DFT results

DFT-LDA predicts that AgCu2In2NiZr2 (space group P-4m2, tetragonal) (remark: doubtful: it includes the strain energy of another functional's geometry) has an enthalpy of formation of -0.28 eV per atom.
AM05 predicts that CuLaSe3 (space group R-3c, rhombohedral) has a DOS near EF (about ±0.4 eV) of 0.407 states/eV per atom.
r2SCAN meta-GGA gives Al3As2GaNP (space group Cm, monoclinic) (remark: doubtful) a hole effective mass mh* harmonically averaged over directions of 0.320 m₀.
MACE-MPA-0 (machine-learned potential) gives Hf2RuSn2Zr4 (space group Amm2, orthorhombic) (remark: doubtful: it relaxed to a cell whose proportions differ from the given one's by over 8%) a lowest zone-centre optic mode frequency (negative when imaginary) of 66.70 cm^-1.
r2SCAN+D3(BJ) predicts that B4Nb3Ta (space group Pm-3m, cubic) (-1.6% uniaxial strain along [110]) has a DOS near EF (about ±0.2 eV) of 0.206 states/eV per atom, a strain energy of 3.616 meV/atom and a uniaxial normal stress (compression negative) of -5.990 GPa.
PET-OMat-S (machine-learned potential) gives In3Ga2P2As3 (space group Imm2) (-2.4% biaxial strain in the (010) plane) a volume of 25.1 Å^3/atom.
HSE12s predicts that CaCu4LaMg4 (space group P-1, triclinic) has a DOS near EF (about ±0.2 eV) of 0.460 states/eV per atom.
r2SCAN meta-GGA gives Hg2MgSe3 (space group Cc, monoclinic) a mean distance between the selenium site and the 4 closest atoms of 2.644 Å.
r2SCAN meta-GGA predicts that CsRb4CuSb2 (space group R-3m) (+0.75% shear strain between [0001] and [1-100]) has a strain energy of 0.011 meV/atom and a shear stress σs of 0.013 GPa.
MS-PBEl gives ILaNb2NiO7 (space group P4/mmm, tetragonal) a calculated energy gap of 0.00 eV.
HSE06 hybrid DFT gives Fe3N2 (space group R-3c, rhombohedral) (spins 120° order) (remark: doubtful) a calculated Eg^dir of 0.608 eV.
SCAN+rVV10 predicts that Ta5TiGa2C2 (space group Amm2) has an enthalpy of formation of -0.59 eV per atom.
r2SCAN+D3(BJ)-ATM predicts that CCl2F3I (space group Cmce) (-1.2% uniaxial strain along [001]) (remark: doubtful) has a conduction-band effective mass of 3.69 m₀.
r2SCAN meta-GGA predicts that Ca6MoO12W (space group R-3, rhombohedral) has a lattice parameter a of 9.375 Å, a c-axis lattice parameter of 11.00 Å, a mass per unit volume of 4.237 g/cm^3, a ⟨dNN⟩ of 2.045 Å, a distance from tungsten to the closest atom in its first coordination shell of 1.932 Å and a distance from W to its farthest first-shell neighbor of 1.932 Å.
GFN1-xTB (tight binding) predicts that Ag8Cu (space group C2/m, monoclinic) has a volume of 18.4 Å^3/atom.
HSE06 hybrid DFT gives NbS2SeSnTe (space group Cm, monoclinic) a calculated energy gap of 0.00 eV.